Computed values

compound & space group & theory & calculated VBM–CBM gap [eV] \\
\hline
Y$_3$SbSe$_2$ & Immm, No. 71 & DFT (r2SCAN) & 0.00 \\
Ca$_4$PbTeSe$_4$ & I4/m, No. 87 & DFT (r2SCAN) & 1.91 \\
Ra3Sr3S5O & Cm & hybrid DFT (HSE06) & 3.29 \\
MgZr2Zn & P4/mmm & SG4 & 0.00 \\